r²SCAN predicts that the recoil ejection of O from the surface of (111)-oriented copper with 18.2 × 10¹⁴ oxygen atoms/cm² added to its bare surface (kick along the outward normal to the O atom, which has 3 O-Cu bonds to the surface and is outermost, 0.66 nm² cell at 0 K) has a mean O-Cu bond length between it and the substrate before the kick of 1.82 Å, a net atomic charge from Bader analysis of the O atom about to be kicked of -1.06 e and a mean Bader charge on the bonded Cu neighbors before the kick of 0.69 e.